Calculations on monoclinic Al1 As2 Ga2 P1 (space group Pm, monoclinic) with DFT (PBEsol) yield an E$_{f}$ of -0.39 eV/atom.
Calculations on orthorhombic Al4 As4 Ga2 P1 Sb1 (space group C222, orthorhombic) with MACE-MPA-0 (machine-learned potential) yield an E$_{f}$ of -0.40 eV/atom.